Computed values

r2SCAN gives ScWTcOs [Pmma] an electrical resistivity at 300 K of 7.2 micro-ohm cm.
r2SCAN predicts that ThRh$_2$ [P6$_3$/mmc] has an electrical resistivity at 300 K of 49.1 micro-ohm cm.
r2SCAN gives LuAu2 [I4/mmm] an electrical resistivity at 300 K of 8.3 micro-ohm cm.
PBEsol gives SrHf$_2$N$_3$ [P$\bar{3}$m1] an electrical resistivity at 300 K of 21.5 micro-ohm cm.
r2SCAN predicts that sodium auride (NaAu) [P6$_3$/mmc] has an electrical resistivity at 300 K of 10.2 micro-ohm cm.
r2SCAN predicts that SrPd$_3$Tl$_2$ [P6mm] has an electrical resistivity at 300 K of 9.2 micro-ohm cm.
r2SCAN predicts that LiAl$_5$ [Cmmm] has an electrical resistivity at 300 K of 5.5 micro-ohm cm.
r2SCAN predicts that Li$_2$PtAu [P4/mmm] has an electrical resistivity at 300 K of 3.9 micro-ohm cm.
r2SCAN predicts that LaInSn$_2$ [P4/mmm] has an electrical resistivity at 300 K of 19.7 micro-ohm cm.
PBEsol gives SrPtSb [P$\bar{6}$m2] an electrical resistivity at 300 K of 27.8 micro-ohm cm.
r2SCAN gives Ni3InSnS2 [R-3m] an electrical resistivity at 300 K of 23.9 micro-ohm cm.
PBEsol gives LiCaAuSn [F-43m] an electrical resistivity at 300 K of 48.6 micro-ohm cm.